- surface step SiClOC(CH3)(CHC(CH3)(O))* → SiOC(CH3)(CHC(CH3)(O))* + Cl* on the Si-terminated CoSi2(111) surface: optB88-vdW//rev-vdW-DF2 (remark: not checked against measurements) energy change of the surface reaction, each species adsorbed on its own 0.57 eV
- methylated amorphous SiO2 (a model of SiOCH), with 2.8 Si-CH3 and 1.4 OH per nm², reaction O-H* + Ru(tmm)(CO)3 → O-Ru(CO)3(tmm·H)* (Ru(tmm)(CO)3 = tricarbonyl(trimethylenemethane)ruthenium) at a full inhibitor layer of (dimethylamino)dimethyl(3,3,3-trifluoropropyl)silane (bound by SiMe2(C2H4CF3)(NMe2) + H* → SiC5H10F3* + C2H7N; 0.7 per nm²), 1.45 nm² cell: r2SCAN+rVV10 (remark: not checked against measurements; includes a rearrangement of the surface; one patch of a glass that a learned potential made; the slab may have a lower form) energy of the adsorbed products relative to the separated reactants 0.48 eV
- a-Al2O3 with a surface OH coverage of 7.2 per nm², reaction RuCp2 → Ru(C5H5)* + C5H5* (RuCp2 = bis(cyclopentadienyl)ruthenium), 1.11 nm² cell: HSE06-D3(BJ)//r2SCAN+rVV10 (remark: not checked against measurements; one patch of a glass that a learned potential made; the slab has a lower form) adsorbed-product state energy with respect to the isolated reactants (with annealing of the surface) 1.96 eV
- bare Mo(110), reaction Ru(tmm)(CO)3 → Ru(tmm)(CO)2* + CO* (Ru(tmm)(CO)3 = tricarbonyl(trimethylenemethane)ruthenium) at a full inhibitor layer of acetylacetone (enol) (bound by Hacac → C5H7O2* + ½ H2; 3.3 per nm²), less one molecule per cell,, 1.54 nm² cell: r2SCAN+rVV10 (remark: not checked against measurements) energy of the adsorbed products relative to the separated reactants -1.42 eV
- reaction Al(CH3CH(CH2)CH3)(N(CH3)2)* → Al(CH3CH(CH2)CH3)* + N(CH3)2* on Al-terminated Al3Ta(110): rev-vdW-DF2 (remark: this method puts whole depositions too far uphill) energy change of the surface reaction, each species adsorbed on its own 0.52 eV
- *MoO(NH2)(OH) → *MoO(NH2) + *OH on β-Mo2N(001) (Mo/N-terminated): RPBE//rev-vdW-DF2 (remark: this method puts whole depositions too far uphill) energy change of the surface reaction, each species adsorbed on its own 0.07 eV
- scission of HCO* into CH* and O* on the (011) face of IrSi terminated by Si (axes b < a < c): optB88-vdW//rev-vdW-DF2 (remark: not checked against measurements) energy change of the surface reaction, each species adsorbed on its own 0.99 eV
- reaction Ru(cymene)(chd)* → Ru(cyclo[C(C(CH3)2)CHCHC(CH3)CHCH])(chd)* + H* on Ru(0001), chd: 1,3-cyclohexadiene, cymene: p-cymene: rev-vdW-DF2 (remark: this method puts whole depositions too far uphill; a bond is so stretched that an adsorbate may be little more than its pieces) energy change of the surface reaction, each species adsorbed on its own -2.29 eV
- the reaction cyclo[CH(SiI2)CHCHCHCH]* → (Cp)* + SiI2* on Si-terminated tetragonal MoSi2(112): r2SCAN+rVV10//rev-vdW-DF2 (remark: not checked against measurements; the surface itself rearranges; a pose with a barely broken bond is lower) energy change of the surface reaction, each species adsorbed on its own 0.60 eV
- (0001) LaF3, ligand transfer F* + SiCl4 → Cl* + SiFCl3, which hands Cl to a top La atom (originally bonded to 9 F; already with 2 Cl in place of as many F), 1.33 nm² cell: ωB97M-V//r2SCAN+rVV10 (remark: not checked against measurements; other bonds change too) E_rxn, isolated reactants to isolated products -0.63 eV, reaction energy from the separated reactants to the adsorbed products, before desorption -1.33 eV, E_des(product) 0.70 eV
- Co(CH2CHCH2)(CO)3* + H* → Co(CO)3* + CH3CHCH2* on CoAl(110) (Al/Co termination): r2SCAN+rVV10//rev-vdW-DF2 (remark: this method puts whole depositions too far uphill; the slab's lower magnetic state isn't used) energy change of the surface reaction, each species adsorbed on its own -3.01 eV
- step CpTiCl3 + AlI2 -> CpTiCl2 + AlClI2 (all species adsorbed) on Al-terminated gamma-TiAl(110): optB88-vdW//rev-vdW-DF2 (remark: this method puts whole depositions too far uphill) energy change of the surface reaction, each species adsorbed on its own -0.84 eV
- C2H5* fragmentation step giving CH3* + CH2* on an Ir(211) slab: rev-vdW-DF2 (remark: not checked against measurements) energy change of the surface reaction, each species adsorbed on its own -0.46 eV
- Ta(NH3)F3(ads) → Ta(NH2)F3(ads) + H(ads) on ε-TaN(10-11) (N termination): r2SCAN+rVV10//rev-vdW-DF2 (remark: this method puts whole depositions too far uphill) energy change of the surface reaction, each species adsorbed on its own -1.65 eV
- reaction Ti(CH3)2Cp2* → Ti(cyclo[CCHCHCHCH])(CH3)2(Cp)* + H* on Al-terminated Al3Ti(110): optB88-vdW//rev-vdW-DF2 (remark: this method puts whole depositions too far uphill) energy change of the surface reaction, each species adsorbed on its own 0.03 eV
- otherwise H-terminated GaN(0001) under +3.0% in-plane strain, reaction CH3* + H* → CH4(g) (recombinative desorption) at two neighbouring top atoms (Ga-CH3 and Ga-H), H on three top atoms in four, 1.11 nm² cell: r2SCAN+rVV10 (remark: not checked against measurements) reaction energy with products at infinite separation 2.14 eV, reaction energy, final state = products on the surface before desorption 1.84 eV, energy required to desorb the gaseous product 0.31 eV